First-principles data

| crystal | space group | case | functional | result |
|---|---|---|---|---|
| RhTi2W | P4/mmm | - | HSE06 | Debye temperature Θ_D from the average sound velocity 376.8 K |
| FeMn2Zn | P4/mmm | - | LDA | electronic density of states near the Fermi level (within about 0.2 eV) 0.973 states/eV per atom; average Fermi velocity 2.408 10⁵ m/s; spin polarisation of the electronic states near the Fermi level 21.69 %; maximum spin magnetic moment on a single atom 1.989 Bohr magnetons |
| Ag2AsCuS4 | I-42m | - | WC | calculated bandgap 0.1 eV |
| Al4As3In2P3 | P3m1 | (0001) in-plane biaxial strain of -1% | HSE06 | a-axis lattice constant 4.001 Å; c-axis length 19.96 Å; volumetric mass density 3.933 g/cm³; average nearest-neighbor distance 2.428 Å; minimum distance from Al to its nearest neighbors 2.356 Å; maximum first-shell Al–neighbour separation r_max 2.458 Å |